{"formula": "amorphous WO3 with 4.1 OH per nm² (a model of tungsten's native oxide)", "case": "reaction O-H* + Ru(tmm)(CO)3 → O-Ru(CO)3(tmm·H)* (Ru(tmm)(CO)3 = tricarbonyl(trimethylenemethane)ruthenium) at a full inhibitor layer of (dimethylamino)trimethylsilane (bound by SiMe3(NMe2) + H* → SiC3H9* + C2H7N; 2.7 per nm²), 1.46 nm² cell, gas at 10 Pa", "xc": "transition-state theory on ωB97M-V//r²SCAN+rVV10", "remark": "not checked against measurements; a higher saddle may lie on the way; one patch of a glass that a learned potential made; the product can fall back, so it assumes a further step that takes 1 s; with estimated vibrations", "base-10 logarithm of the per-site net rate in s⁻¹ at 150 °C, assuming no competing reactions": -38.9, "base-10 logarithm of the per-site net rate in s⁻¹ at 250 °C, assuming no competing reactions": -34.2, "base-10 logarithm of the per-site net rate in s⁻¹ at 350 °C, assuming no competing reactions": -30.9}
{"formula": "amorphous InGaZnO4 generated with a cooling rate of 3 K/ps", "case": "O atom (bonded to 2 In, 1 Ga and 1 Zn; 3.24 Å from the defect) at an O vacancy holding one H (charge +1; as H on metal; the missing O was bonded to 3 In; nearest metals In at 1.9 Å, In at 2.2 Å, In at 2.3 Å, Ga at 2.9 Å and Ga at 3.5 Å)", "xc": "DFT (r2SCAN)", "remark": "such values missed their lab check; a learned potential made the glass; the sign means little, as η is near 1", "oxygen-17 quadrupolar coupling C_Q [MHz]": -1.72, "asymmetry parameter η of the electric field gradient tensor": 0.90}
{"formula": "gaseous SiHMe(OEt)2", "case": "name: diethoxy(methyl)silane (DEMS)", "xc": "CCSD(T)//ωB97X-D3(BJ)", "remark": "not checked against measurements", "vertical IP [eV]": 10.38, "ionization energy (adiabatic) [eV]": 9.48}
{"formula": "an N vacancy near the interface of Si3N4 on the polar faces of Al0.25Ga0.75N", "case": "3.3 Å into the Al0.25Ga0.75N from interface 2, the N face, (000-1), of Al0.25Ga0.75N against Si3N4, at a site bonded to 1 Al + 3 Ga", "xc": "hybrid DFT (HSE06)", "remark": "one site in one model", "net spin magnetic moment in charge state -1 [μB]": 0.00, "nearest Ga–Ga spacing across the vacancy for q = -1 [Å]": 2.97}
{"formula": "C", "sg": "Fd-3m", "case": "interstitial Al, charge +2, 1 unpaired electron, no free-carrier scattering", "xc": "PBEsol (partly with r²SCAN force constants) + T-matrix and Boltzmann transport", "remark": "the same calculation in r2SCAN missed its lab check on dopants that give free carriers; leaves out scattering by the defect's spin or reorientation; from a small supercell, whose images affect the defect strongly", "phonon thermal conductivity at room temperature and a defect density of 1 × 10¹⁷ cm⁻³ [W/mK]": 2290, "κL at room temperature with 1 × 10¹⁸ defects/cm³ [W/mK]": 2130, "lattice heat conductivity for 1 × 10¹⁹ defects per cubic centimeter at room temperature [W/mK]": 1390, "κ_latt(300 K) at a defect concentration of 1×10²⁰ cm⁻³ [W/mK]": 559}
{"formula": "pristine (0001) facet of β-phase Si3N4", "case": "etch step *NH + HBr(g) → Br (on 1 Si) + *NH-H (HBr splitting its H-Br bond; once the site has reacted with 1 HBr), 1.50 nm² cell", "xc": "r²SCAN+rVV10", "remark": "the surface is metastable, as it has a lower form", "N-H distance at the transition state (a bond that the reaction forms) [Å]": 2.07, "scissile Br–H bond length in the transition structure [Å]": 1.47, "lower bound for the imaginary wavenumber at the transition state [cm⁻¹]": 523}
{"formula": "2H-tungsten diselenide", "case": "Hf-on-W substitution (Hf_{W})", "xc": "r²SCAN+rVV10 with HSE06 band edges", "zero-phonon line for hole capture in charge state -2 [eV]": 0.78, "lattice relaxation energy for hole capture by the -2 charge state [eV]": 0.01, "PL FWHM (300 K, hole capture, initial charge -2) [eV]": 0.06}
{"formula": "gaseous SiF3(OH)", "case": "name: trifluoro(hydroxy)silane", "xc": "ωB97M-V//ωB97X-D3(BJ)", "O 2p contribution to the hole orbital after ionisation without geometry relaxation [%]": 81, "F 2p contribution to the hole orbital after ionisation without geometry relaxation [%]": 17, "root-mean-square radius of the orbital emptied on vertical ionisation [Å]": 1.3}